melt-quenched amorphous Si₃₆.₃₆N₁₈.₁₈O₄₅.₄₅ (at.%), W_{Si}, averaged over sites by HSE (remark: this method failed its lab check in oxides; a learned potential made the glass; HSE06 spreads holes too much in silica) -> effective Hubbard U in charge state +1 1.77 eV, effective Hubbard U in charge state 0 1.39 eV
melt-quenched amorphous Al₄₀O₆₀ (at.%), Alᵢ, averaged over sites by HSE (remark: this method failed its lab check; a learned potential made the glass) -> effective Hubbard U in charge state +2 -0.41 eV
melt-quenched amorphous Si₃₃.₃₃O₆₆.₆₇ (at.%), C_{Si}, averaged over sites by HSE (remark: this method failed its lab check; a learned potential made the glass; HSE06 spreads holes too much in silica) -> effective Hubbard U in charge state -1 -0.76 eV
amorphous InGaZnO4, Tl_Ga, average over sites by HSE (remark: this method failed its lab check; a learned potential made the glass) -> effective Hubbard U in charge state -1 -0.75 eV